DFT results

BaHfAg₄ (P6/mmm) | r2SCAN | formation energy from the elements: -0.01 eV atom⁻¹
Y₂Mn₃Se₃Br₆ (R3c) | r2SCAN | formation energy from the elements: -1.50 eV atom⁻¹
BaFe₂O₃ (I4₁/amd) | r2SCAN | formation energy from the elements: -1.79 eV atom⁻¹
MnFeSe₂I (C2/m) | r2SCAN+rVV10 | formation energy from the elements: -0.50 eV atom⁻¹
barium chloride (BaCl₂) (R-3m) | r2SCAN+rVV10 | formation energy from the elements: -2.83 eV atom⁻¹ [lab value: BaCl2 (Pnma): formation enthalpy = -855 kJ/mol (298 K)]
Na4Mg4Pb3 (Pmmm) | r2SCAN | formation energy from the elements: -0.16 eV atom⁻¹
TiW₄SiB₂ (I4/mcm) | r2SCAN | formation energy from the elements: -0.49 eV atom⁻¹
CaTi2Te5 (C2/m) | r2SCAN | formation energy from the elements: -1.06 eV atom⁻¹
HfAlC (P-3) | r2SCAN | formation energy from the elements: -0.69 eV atom⁻¹
Th₂COTe (P3m1) | r2SCAN+rVV10 | formation energy from the elements: -2.00 eV atom⁻¹
NiIn₂GeO₆ (Pna2₁) | r2SCAN+U | formation energy from the elements: -1.72 eV atom⁻¹
Zr₇B₃ (P-6m2) | r2SCAN | formation energy from the elements: -0.47 eV atom⁻¹